Simulation summary

When a neutral Ge interstitial in SnGeSi4 (P-3m1) (36-atom cell) is calculated with PBEsol, the near-Fermi-level density of states (DOS, window half-width ≈ 0.4 eV) is 0.158 states/eV per atom. We ran r2SCAN+SOC on the V_N[0] defect (site 1 of 2) in Zr3W3N4 (No. 5) (30-atom supercell) and found that its near-Fermi-level density of states (DOS, window half-width ≈ 0.4 eV) is 0.408 states/eV per atom. When a neutral Nb vacancy (site 1 of 4) in Nb15Ru (Pm-3m) (32-atom cell) is calculated with HSE06, the near-Fermi-level density of states (DOS, window half-width ≈ 0.4 eV) is 1.004 states/eV per atom. We ran SG4 on the Ti_Zr defect (8-fold site) in Zr5Pb3 (No. 193) (1/20 substitution) and found that its near-Fermi-level density of states (DOS, window half-width ≈ 0.4 eV) is 0.746 states/eV per atom. We ran GFN1-xTB (tight binding) on TaW3S7Se (Pm) and found that its near-Fermi-level density of states (DOS, window half-width ≈ 0.4 eV) is 0.410 states/eV per atom. We ran r²SCAN on the Mn_Ni defect (site 3 of 3) in WNi7 (No. 187) (1/21 substitution) (remark: doubtful: the cells may be in different spin or electronic states, so their differences needn't come from the stated change) and found that its near-Fermi-level density of states (DOS, window half-width ≈ 0.4 eV) is 1.076 states/eV per atom and its M_tot per cell is 6.457 μ_B. We ran r²SCAN on the Ge_Ga defect (site 4 of 4) in Ga4AlAsSb4 (No. 160) (doped with 8.33% germanium) and found that its near-Fermi-level density of states (DOS, window half-width ≈ 0.4 eV) is 0.137 states/eV per atom. When Ir substituting for Pt (next to 2 Ga and 10 Pt) in Pt8Ga (I4/mmm) (1 in 24) is calculated with HSE06, the near-Fermi-level density of states (DOS, window half-width ≈ 0.4 eV) is 0.705 states/eV per atom. We ran r2SCAN+rVV10+SOC on Zr substituting for Ca in Ca2IrPt3Si4 (C222) (1 in 6) and found that its near-Fermi-level density of states (DOS, window half-width ≈ 0.4 eV) is 0.345 states/eV per atom. When the Al_Y[0] defect in Y3IrPd2Al3 (No. 157) (27-atom supercell) is calculated with PBEsol, the near-Fermi-level density of states (DOS, window half-width ≈ 0.4 eV) is 0.658 states/eV per atom. When the V_Sr[0] defect in SrPtZn (No. 129) (24-atom supercell) is calculated with HSE06, the near-Fermi-level density of states (DOS, window half-width ≈ 0.4 eV) is 0.291 states/eV per atom. We ran r2SCAN+rVV10 on a neutral Ru vacancy in Y3Ru2Al9 (Immm) (28-atom cell) and found that its near-Fermi-level density of states (DOS, window half-width ≈ 0.4 eV) is 0.396 states/eV per atom. When the Si_As defect (next to 3 Ir and 6 Zr) in ZrIrAs (No. 157) (1/9 substitution) is calculated with PBEsol (remark: doubtful: the average over energy may be far from the value at the Fermi level itself, and can even change the other way), the near-Fermi-level density of states (DOS, window half-width ≈ 0.4 eV) is 0.593 states/eV per atom. When YWC2 (No. 62) is calculated with r²SCAN, the near-Fermi-level density of states (DOS, window half-width ≈ 0.4 eV) is 0.308 states/eV per atom. We ran vdW-DF-cx on the N_i[0] defect in Sr2PtPd3Si4 (No. 21) (30-atom supercell) and found that its near-Fermi-level density of states (DOS, window half-width ≈ 0.4 eV) is 0.415 states/eV per atom. When Hf6PtGe2 (P31m) is calculated with mBEEF, the near-Fermi-level density of states (DOS, window half-width ≈ 0.4 eV) is 0.874 states/eV per atom.